Calculated properties

bcc Mo symmetric tilt Σ9 (114)/[1$\bar{1}$0] GB with Li solute, one solute per 0.84 nm² of GB, occupying the Mo site that is most compressed
functional: DFT (r2SCAN)
remark: this method missed its lab check
segregation energy from a substitutional site in bulk Mo (negative if bound): -0.42 eV